Ta7Mo (space group Cmmm, orthorhombic) | PET-MAD-S 1.6 (machine-learned potential) | bulk modulus K: 147 GPa
KRhSe2 (space group C2/m, monoclinic) | DFT (PBEsol) | bulk modulus K: 59 GPa
CaAl3Ge (space group P1) | DFT (PBEsol) | bulk modulus K: 59 GPa
Fe4Co3Ni9 (space group R-3m, rhombohedral) | DFT (PBEsol) | bulk modulus K: 230 GPa